First-principles data

crystal	space group	system	functional	remark	result
Sr₂CaAg₂Al₇	C2/m, no. 12	neutral V_Al center (site 1 of 3), 36-atom cell	r2SCAN	-	D(E) averaged from about 0.4 eV below to about 0.4 eV above E_F 0.409 states/eV per atom
CaAu₂In₂	P-1, no. 2	Tl_In center (5-fold site), 1 in 12	r2SCAN+SOC	-	D(E) averaged from about 0.4 eV below to about 0.4 eV above E_F 0.297 states/eV per atom
NbPt6Ga	P4/mmm	neutral Pt vacancy (next to 4 Ga and 8 Pt), 32-atom cell	PBEsol	-	D(E) averaged from about 0.4 eV below to about 0.4 eV above E_F 0.458 states/eV per atom
ScNiZn₃	Pm-3m, no. 221	neutral Znᵢ center, 30-atom cell	r2SCAN	-	D(E) averaged from about 0.4 eV below to about 0.4 eV above E_F 0.420 states/eV per atom
AuAg₂Sn	P4/mmm, no. 123	In_Sn center, 1 in 8	HSE06	-	D(E) averaged from about 0.4 eV below to about 0.4 eV above E_F 0.262 states/eV per atom
ScRu₂Ge₂	I4/mmm, no. 139	neutral Ru_Sc center, 25-atom cell	r2SCAN	-	D(E) averaged from about 0.4 eV below to about 0.4 eV above E_F 0.544 states/eV per atom
Ti₂InS	R-3m, no. 166	Br_S center, 25% Br	PBEsol	-	D(E) averaged from about 0.4 eV below to about 0.4 eV above E_F 0.823 states/eV per atom
Zr₃AlN₂	P6₃/mmc, no. 194	Hf_Zr center (6-fold site), 1 in 24	r2SCAN+SOC	-	D(E) averaged from about 0.4 eV below to about 0.4 eV above E_F 0.410 states/eV per atom
MgLa4Cu	P4/mmm	Au substituting for Mg, 25% Au	HSE06	-	D(E) averaged from about 0.4 eV below to about 0.4 eV above E_F 0.922 states/eV per atom
TaMo3Si2Ge6	Pm	neutral Mo vacancy (next to 7 Ge and 2 Si), 24-atom cell	HISS	-	D(E) averaged from about 0.4 eV below to about 0.4 eV above E_F 0.217 states/eV per atom
NiPtBi₂O₈	P2/m, no. 10	Sn_Bi center, 1 in 4	LDA+U	-	D(E) averaged from about 0.4 eV below to about 0.4 eV above E_F 0.369 states/eV per atom; spin polarization near the Fermi level 1.79 %; net spin magnetisation per cell 4.388 Bohr magnetons; maximum local spin moment 1.729 Bohr magnetons
Ta₅WAl₂C₄	P-3m1, no. 164	neutral Ta_Al center, 48-atom cell	r2SCAN+SOC	-	D(E) averaged from about 0.4 eV below to about 0.4 eV above E_F 0.299 states/eV per atom
Sc₄AuGa₃	Pmm2, no. 25	-	HSE06	-	D(E) averaged from about 0.4 eV below to about 0.4 eV above E_F 0.556 states/eV per atom
Ba₂TiNbO₆	Fm-3m, no. 225	neutral V_Nb center, 40-atom cell	HSE06	-	D(E) averaged from about 0.4 eV below to about 0.4 eV above E_F 0.158 states/eV per atom
MoGeSi	P4/nmm, no. 129	neutral V_Si center, 24-atom cell	PBEsol	-	D(E) averaged from about 0.4 eV below to about 0.4 eV above E_F 0.356 states/eV per atom
CaZr₂Zn₆	P6/mmm, no. 191	neutral V_Zr center, 27-atom cell	revTPSS	-	D(E) averaged from about 0.4 eV below to about 0.4 eV above E_F 0.705 states/eV per atom
NiAu₂	I4/mmm, no. 139	Pt_Au center, 1 in 18	N12	-	D(E) averaged from about 0.4 eV below to about 0.4 eV above E_F 1.282 states/eV per atom; maximum local spin moment 0.002 Bohr magnetons
Co2NiCuAl4	Pmm2	-	HSE06	-	D(E) averaged from about 0.4 eV below to about 0.4 eV above E_F 0.207 states/eV per atom
Pd₄AlGaS₆	P1, no. 1	-	PBEsol	-	D(E) averaged from about 0.4 eV below to about 0.4 eV above E_F 0.334 states/eV per atom; ΔH_mix relative to Pd₂GaS₃ (Cm) and Pd₂AlS₃ (Cm) 0.776 meV per atom
SrCaIr₄In₄	Cmmm, no. 65	-	rev-vdW-DF2	-	D(E) averaged from about 0.4 eV below to about 0.4 eV above E_F 0.510 states/eV per atom
LaNiCuGa	R3m, no. 160	Au_Ni center, 1 in 8	HSE06	-	D(E) averaged from about 0.4 eV below to about 0.4 eV above E_F 0.527 states/eV per atom
rock-salt MnN	Fm-3m, no. 225	H_N center, 1 in 16	PBEsol	not the ground state	D(E) averaged from about 0.4 eV below to about 0.4 eV above E_F 0.605 states/eV per atom; spin polarization near the Fermi level -16.70 %; net spin magnetisation per cell 40.82 Bohr magnetons; maximum local spin moment 2.402 Bohr magnetons
Sr₃Cr₂O₈	R-3m, no. 166	neutral Nᵢ center, 26-atom cell	r2SCAN+rVV10	-	D(E) averaged from about 0.4 eV below to about 0.4 eV above E_F 0.367 states/eV per atom; spin polarization near the Fermi level 99.99 %; net spin magnetisation per cell 1 Bohr magnetons
Ba₃ZrTa₂O₉	P4/mmm, no. 123	S_O center (site 2 of 4), 1 in 18	r2SCAN	-	D(E) averaged from about 0.4 eV below to about 0.4 eV above E_F 0.190 states/eV per atom
Ba₂Pd₄Sn₃Bi	P-4m2, no. 115	-	HSE06	-	D(E) averaged from about 0.4 eV below to about 0.4 eV above E_F 0.392 states/eV per atom
MnRh2In	P4/mmm	under -1% of biaxial strain in the (001) plane	PBEsol	-	D(E) averaged from about 0.4 eV below to about 0.4 eV above E_F 0.625 states/eV per atom; spin polarization near the Fermi level 63.94 %; maximum local spin moment 3.520 Bohr magnetons
Zr2Pt3Se10	P-3m1	Sb substituting for Se (site 4 of 5), 1 in 30	TM	-	D(E) averaged from about 0.4 eV below to about 0.4 eV above E_F 0.202 states/eV per atom
ordered Mg₂In₂.₅Ga₀.₅	P-1, no. 2	neutral In_Mg center (next to 1 Ga, 8 In and 3 Mg), 30-atom cell	PBEsol	-	D(E) averaged from about 0.4 eV below to about 0.4 eV above E_F 0.394 states/eV per atom
Sc₆Al₂CO	Fm-3m, no. 225	Ga_Al center, 1 in 8	r2SCAN+D3(BJ)+SOC	-	D(E) averaged from about 0.4 eV below to about 0.4 eV above E_F 0.443 states/eV per atom
Zr₆Ni₂Si₅Ge	P1, no. 1	close pair	mBEEF	-	D(E) averaged from about 0.4 eV below to about 0.4 eV above E_F 0.466 states/eV per atom
AgCu₄Zn₈	C2/m, no. 12	-	LDA	-	D(E) averaged from about 0.4 eV below to about 0.4 eV above E_F 0.205 states/eV per atom
Ta4AlC3	P63/mmc	Au substituting for Al, 16.7% Au	PBEsol	-	D(E) averaged from about 0.4 eV below to about 0.4 eV above E_F 0.252 states/eV per atom